hexagonal BaVSe3, -3% equibiaxial strain in (0001); DFT (PBE); ε_zz (z normal to the (0001) plane): 2.006 %
ordered InP0.5As0.5 (space group R3m), -1.5% equibiaxial strain in (0001); DFT (PBEsol); ε_zz (z normal to the (0001) plane): 0.934 %
La4Zr3O12 (space group R-3), +1% biaxial strain in the (0001) plane; DFT (PBEsol); ε_zz (z normal to the (0001) plane): -0.990 %
WMoSe2Te2 (space group P-6m2), -0.5% biaxial strain in the (0001) plane; rev-vdW-DF2; ε_zz (z normal to the (0001) plane): 0.239 %
NbVN2 (space group P3m1), +1% equibiaxial strain in (0001); DFT (PBE); ε_zz (z normal to the (0001) plane): -0.414 %
CdZn4S5 (space group P3m1), +1% biaxial strain in the (0001) plane; r2SCAN meta-GGA; ε_zz (z normal to the (0001) plane): -0.626 %
Sc2InAlO6 (space group R3), +1% biaxial strain in the (0001) plane; r2SCAN meta-GGA; ε_zz (z normal to the (0001) plane): -0.861 %
Al8C4S3O (space group R3m), +1.5% equibiaxial strain in (0001); DFT (PBEsol); ε_zz (z normal to the (0001) plane): -0.702 %
CoZnAsBr (space group R3m), +2.4% equibiaxial strain in (0001); DFT (PBEsol); ε_zz (z normal to the (0001) plane): -1.574 %
Co2Ni2Cu (space group R-3m), +1.5% equibiaxial strain in (0001); DFT (PBEsol); ε_zz (z normal to the (0001) plane): -0.854 %
BiFeO3 (space group R3c), +0.5% equibiaxial strain in (0001); DFT (PBEsol) (remark: not the ground state); ε_zz (z normal to the (0001) plane): -0.518 %
FeIr3Sn4 (space group R3), +0.8% biaxial strain in the (0001) plane; DFT (PBEsol) (remark: not the ground state); ε_zz (z normal to the (0001) plane): -1.278 %
Ta5N6 (space group P63/mcm), -2% equibiaxial strain in (0001); DFT (PBEsol); ε_zz (z normal to the (0001) plane): 1.323 %
Hf3Al3C5 (space group P63/mmc), +1% equibiaxial strain in (0001); DFT (PBE); ε_zz (z normal to the (0001) plane): -0.499 %
WMoS3Se (space group P3m1), +0.8% biaxial strain in the (0001) plane; PBE+D3(BJ); ε_zz (z normal to the (0001) plane): -0.268 %
Ga2Al3P3As2 (space group R3m), -0.75% equibiaxial strain in (0001); DFT (PBE); ε_zz (z normal to the (0001) plane): 0.359 %
ordered Ta0.5Nb0.5N (space group P-3m1), +1.2% equibiaxial strain in (0001); DFT (PBE); ε_zz (z normal to the (0001) plane): -0.627 %
lonsdaleite (C) (space group P63/mmc), -2% biaxial strain in the (0001) plane; DFT (PBEsol); ε_zz (z normal to the (0001) plane): 0.068 %
ZnS (space group P63mc), +1.6% equibiaxial strain in (0001); r2SCAN meta-GGA; ε_zz (z normal to the (0001) plane): -0.908 %
HfSiO4 (space group R-3m), -0.75% biaxial strain in the (0001) plane; DFT (PBE); ε_zz (z normal to the (0001) plane): 0.895 %
ilmenite NiTiO3 (space group R-3), +1.2% equibiaxial strain in (0001); DFT (PBE); ε_zz (z normal to the (0001) plane): -1.056 %
Mg2ZnO3 (space group P-3m1), -0.8% equibiaxial strain in (0001); DFT (PBEsol); ε_zz (z normal to the (0001) plane): 0.429 %
ScTaP2 (space group P-3m1), +1% equibiaxial strain in (0001); DFT (PBEsol); ε_zz (z normal to the (0001) plane): -0.835 %
Co2Cu3 (space group R-3m), -1.5% equibiaxial strain in (0001); DFT (PBEsol); ε_zz (z normal to the (0001) plane): 0.967 %
Cd4SSeTe2 (space group P3m1), +1.5% equibiaxial strain in (0001); r2SCAN meta-GGA; ε_zz (z normal to the (0001) plane): -1.310 %
GaInAsSb (space group P3m1), +0.75% equibiaxial strain in (0001); DFT (PBE); ε_zz (z normal to the (0001) plane): -0.368 %
BiSb5Te6 (space group P3m1), +1.6% biaxial strain in the (0001) plane; PBE+D3(BJ); ε_zz (z normal to the (0001) plane): -1.710 %
Li4PCl (space group R-3m), -1% equibiaxial strain in (0001); DFT (PBEsol); ε_zz (z normal to the (0001) plane): 0.434 %
Zn5C2Te (space group P-62m), -1% equibiaxial strain in (0001); DFT (PBE); ε_zz (z normal to the (0001) plane): 0.248 %
CuZnS2 (space group P3m1), +2% equibiaxial strain in (0001); DFT (PBEsol); ε_zz (z normal to the (0001) plane): -1.385 %
ordered Hg0.5Zn0.5S (space group R3m), +3% equibiaxial strain in (0001); DFT (PBE); ε_zz (z normal to the (0001) plane): -2.060 %
GeS (space group R3m), +1.5% equibiaxial strain in (0001); DFT-LDA; ε_zz (z normal to the (0001) plane): -1.615 %